Simulation summary

## Cd2Zn3O5 [Cm], -1.2% uniaxial strain along [100]
DFT-PBEsol results
volume per atom: 13 A^3/atom

## Rb3AsO4 [P63]
DFT (r2SCAN) results
remark: doubtful
direction-averaged hole mass mh (harmonic mean): 7.428 m_0

## scandium aluminum nitride (ScAl2N3) [Imm2]
DFT-PBEsol results
minimum optical phonon frequency ω_min at the Γ point (imaginary modes negative): 208.0 cm^-1
orientationally averaged electronic relative permittivity εr,∞: 5.611
mean long-wavelength refractive index: 2.369

## SnPbSSe [R3m]
DFT-PBEsol results
shear modulus (VRH average): 32.09 GPa
Hill-averaged Young's modulus: 81.05 GPa
elastic modulus C11: 97.56 GPa
elastic modulus C12: 29.19 GPa
elastic modulus C13: 44.23 GPa
elastic modulus C33: 82.23 GPa